initially clean Ge(100)-p(2×2) with buckled dimers after adsorption of 6.3 HF molecules per nm², 1.28 nm² cell
functional: r²SCAN+rVV10
remark: a rebuilt layer, which a real surface needn't reach; from a provisional projection
mean F-Ge ICOHP (added F bonded to 1 Ge): -6.56 eV
mean F-Ge bond order ICOBI (added F bonded to 1 Ge): 0.63